First-principles data

According to MACE-MPA-0 (machine-learned potential), Al3GaNb2 (space group R-3m) (at 3 GPa) (remark: without LO-TO splitting) has a top optical phonon of 546 cm⁻¹.
According to r2SCAN+rVV10, Mg2PbSrO2S2 (space group P3m1) has an energy of formation of -2.0 eV per atom.
At the r2SCAN meta-GGA level, PtAu3 (space group C2/m) (-1.2% biaxial strain in the (001) plane) shows a lattice constant a of 9.391 Å, a lattice constant b of 2.904 Å, a lattice constant c of 5.014 Å, a density of 19.38 g/cm³, a mean distance to the nearest neighbour of 2.833 Å and a shortest distance from Pt to its first shell of neighbours of 2.833 Å.
According to TPSS, Ru2SrAs2 (space group I4/mmm) has a volume of 20 Å³ per atom.
At the HSE12s level, Al2Sc2Y3N7 (space group I4/mmm) shows a volume of 12 Å³ per atom.
At the HSE06 hybrid DFT level, GaInB2N4 (space group I-42m) (-0.8% uniaxial strain along [001]) shows a calculated smallest direct gap of 3.368 eV.
At the BEEF-vdW level, Ta6AlSn (space group Pm-3) shows a volume of 18 Å³ per atom.
According to DFT-LDA, SnO (space group Pmn21) (+1% biaxial strain in the (001) plane) (remark: doubtful: it relaxed to a cell whose proportions differ from the given one's by over 8%) has a calculated smallest direct gap of 1.969 eV. Measurements on unstrained SnO (P4/nmm) find a smallest direct gap of 2.27 eV.